Crystal, Space group, Case, Method, Remark, Result
Fe1 Ni1 Pt2, #123, -, DFT (r2SCAN), -, density of states within about 0.4 eV of the Fermi level 0.638 states/eV per atom; spin polarisation near the Fermi level -57.78 %; highest zone-centre vibration of the computed cell 246.2 cm⁻¹; largest spin moment on one atom 3.497 μB
AuF2, Cmce, -, r²SCAN+D3(BJ), -, density of states within about 0.4 eV of the Fermi level 0.387 states/eV per atom
Ga4 Ta1 V3, #8, -, DFT (r2SCAN), -, density of states within about 0.4 eV of the Fermi level 0.510 states/eV per atom
NiWB2, Pm, -, hybrid DFT (HSE06), -, density of states within about 0.4 eV of the Fermi level 0.282 states/eV per atom; highest zone-centre vibration of the computed cell 755.0 cm⁻¹; energy of mixing from WB and NiB in the Cmcm structure 65.41 meV/atom
C1 Ni3 Ta8, #89, in the unit cell of Ta8Si3C, OFR2, -, density of states within about 0.4 eV of the Fermi level 0.849 states/eV per atom
TiNbCu4, Immm, -, hybrid DFT (HSE06), -, density of states within about 0.4 eV of the Fermi level 0.350 states/eV per atom
Si4 Ta3 Te4 Zr1, #107, -, r²SCAN+D3(BJ)-ATM+SOC, -, density of states within about 0.4 eV of the Fermi level 0.351 states/eV per atom
Co3Pt3Ni2, Fmmm, -, N12, -, density of states within about 0.4 eV of the Fermi level 1.283 states/eV per atom; spin polarisation near the Fermi level -59.51 %; largest spin moment on one atom 1.833 μB
WHf3Te8, P-6m2, -, optB88-vdW, -, density of states within about 0.4 eV of the Fermi level 0.314 states/eV per atom
Co1 Mn4 Pd1 V6, #139, -, rMS-RPBEl, doubtful, density of states within about 0.4 eV of the Fermi level 0.832 states/eV per atom; spin polarisation near the Fermi level 16.55 %; largest spin moment on one atom 2.361 μB
Ga3 Hf1 Nb2 Ni6, #71, -, hybrid DFT (HSE06), -, density of states within about 0.4 eV of the Fermi level 0.443 states/eV per atom
ordered AgBr0.5Cl1.5, #6, -, HISS, -, density of states within about 0.4 eV of the Fermi level 0.572 states/eV per atom